DFT results

gallium vacancy near the interface of Al2O3 with the As-terminated (001) surface of In0.5Ga0.5As, 2.4 Å into In0.5Ga0.5As from interface 2, lower As-terminated (001) In0.5Ga0.5As against Al2O3, site bonded to 4 As
functional: TASK
remark: one site in one model; shallow levels aren't counted; the defect moves or rebonds away from this site
stable charge state q at E_F = E_V (In0.5Ga0.5As): 1 e
charge state with the lowest formation energy for E_F at the CBM of In0.5Ga0.5As: -3 e